Calculated properties

[PBE0-D3(BJ)/SMD//B3LYP-D4 with no outer waters] aqueous conversion of [Si(C4H4O5)(OH)2(H2O)] (trigonal bipyramidal, singlet, ligand bound by 1 alcohol O and 1 carboxyl O, protonated at carboxyl O) to [Si(C4H4O5)(OH)2] (tetrahedral, singlet, ligand bound by 1 alcohol O and 1 carboxyl O, protonated at carboxyl O), balanced by liquid water; ligand, in any protonation state: L-malate (remark: not checked against measurements): standard Gibbs free energy change at 25 °C = -6.4 kJ/mol
[rev-vdW-DF2] one Al atom replacing one Si atom 1.5 Å under the Si-terminated (011) face of IrSi, indexed with b < a < c: height of Al relative to the top atomic plane of the clean surface = -1.63 Å, Al offset from the lattice site = 0.15 Å, distance between Al and the closest Ir atom = 2.51 Å, distance between Al and the closest Si atom = 2.61 Å, Al Bader charge = 2.01 e, maximum atomic displacement d_max in the host = 0.18 Å
[CCSD(T)//ωB97X-D3(BJ)] Zn⁺ + NH2⁻ ion-pair channel in electron collisions with gas-phase Zn(NH2) (remark: not checked against measurements): reaction threshold energy from thermochemistry at 0 K = 9.71 eV
[HSE06 (relaxed in HSE06)] interstitial F in amorphous In-Ga-Zn oxide (In:Ga:Zn = 10:1:1), at a site where it rests at charge -1 as a fluoride ion, with F bonded to Zn at 2.05 Å, In at 2.33 Å, In at 2.35 Å, Fermi level at the conduction band minimum, against ½F2 (remark: a learned potential made the glass; not checked against measurements; one site in one model): formation energy of the defect in the -1 charge state = -2.60 eV
[r²SCAN+rVV10//rev-vdW-DF2] reaction AlH3(N(CH3)3)* → AlH3* + N(CH3)3* on Al/Sc-terminated Al3Sc(111) precovered with 16.4 Al per nm², in-plane cell area 1.16 nm² (remark: the same calculation in rev-vdW-DF2 missed its lab check on clean surfaces' barriers; the surface itself rearranges; the layer rearranges into a lower form than its reference; only an estimate, as no saddle converged): forward activation barrier from the adsorbed reactant = 0.77 eV, transition-state energy referenced to the vapor-phase reactant = -0.50 eV, change in transition-state energy from the clean surface, with both energies relative to the gas = 0.36 eV
[HSE06 on r²SCAN geometries] amorphous Ga-Zn-O with Ga:Zn = 2:1, O atom (bonded to 2 Ga and 1 Zn; 2.50 Å from the defect) at an O vacancy holding one H (charge +1; as H on metal; the missing O was bonded to 3 Ga; nearest metals Ga at 1.8 Å, Ga at 2.0 Å, Ga at 2.3 Å, Zn at 3.2 Å and Ga at 3.3 Å) (remark: such values missed their lab check; a learned potential made the glass): ¹⁷O quadrupolar coupling constant C_Q = 5.67 MHz
[LAK on r²SCAN geometries] amorphous In-Ga-Zn-O (In:Ga:Zn = 2:1:3), In atom (bonded to 5 O and 1 H; to 6 O without the defect; 2.11 Å from the defect) at an O vacancy holding one H (charge -1; as H on metal; the missing O was bonded to 2 In and 1 Zn; nearest metals Zn at 1.8 Å, In at 2.1 Å, In at 2.3 Å, In at 3.3 Å and In at 3.4 Å) (remark: such values missed their lab check, which had only other elements; a learned potential made the glass; metals trap two of the electrons, and in HSE06 such forms are almost never as stable as charge +1; includes a lasting rearrangement of the glass): C_Q (e²qQ/h) of ¹¹⁵In = 280 MHz
[LAK on r²SCAN geometries] GaAs (F-43m) with Si replacing 1.56% of the Ga atoms (3.4×10²⁰ cm⁻³), neutral dopants in a periodic supercell, undoped r2SCAN lattice parameters, without SOC (remark: the same calculation in HSE06 missed its lab check): Moss–Burstein shift from rigid-band filling of the pure host to the same electron concentration = 0.524 eV, electron optical mass (pristine host, rigid-band model, same carrier concentration) = 0.191 m_0, unscreened plasma energy of the undoped host in the rigid-band approximation at the same electron concentration = 1.58 eV
[HSE06 ΔSCF on r²SCAN geometries] beta-Si3N4 [P6_3/m, hexagonal], point defect Ag_{i}, charge -1, atom: N with 3 Si at 1.72 to 1.83 Å, 4.3 Å from the defect (remark: such values missed their lab check): ΔEB(N 1s) relative to the same site in the perfect lattice = -0.84 eV, N 1s XPS chemical shift vs. the mean of all nitrogen sites in the defect-free crystal = -1.14 eV
[ωB97M-V//ωB97X-D3(BJ)] gas-phase ion-pair process e⁻ + CrO(OH) → CrO⁺ + OH⁻ + e⁻ (remark: not checked against measurements): reaction threshold energy from thermochemistry at 0 K = 10.84 eV
[rev-vdW-DF2] elementary step *Al(C2H5)2(acac) → *Al(C2H5)2 + *acac on the Al/Rh termination of RhAl(110), acac: acetylacetonate (remark: this method missed its lab check; only an estimate, as no saddle converged): forward activation barrier from the adsorbed reactant = 1.13 eV, transition-state energy referenced to the vapor-phase reactant = -0.53 eV
[ωB97M-V/SMD//B3LYP-D4 with no outer waters] [Mn(NO3)(H2O)5]⁺(aq), octahedral, sextet, ligand bound by 1 O; ligand, in any protonation state: nitrate: partial charge on Mn from IAO population analysis = 1.47 e, NO3 ligand charge (IAO) = -0.84 e, IAO group charge averaged over the water ligands = 0.07 e, intrinsic atomic orbital (IAO) charge of the most positive hydrogen = 0.436 e, Mn spin population = 4.81